First-principles data

Within HSE06+D3(BJ), S on O's site near the interface of amorphous HfO2 on monolayer WS2 (1.3 Å into the amorphous HfO2 from interface 1, at a site bonded to 3 Hf) (remark: one site in one model; a metastable level; this method missed its lab check) is found to have an E(+1/0) − Ev, 1L-WS₂ of 0.23 eV, an EC − ε(+1/0) for monolayer WS₂ of 1.84 eV, a defect level (+1/0) above EV of a-HfO₂ of 1.49 eV and a trap level (+1/0) below EC of a-HfO₂ of 4.06 eV.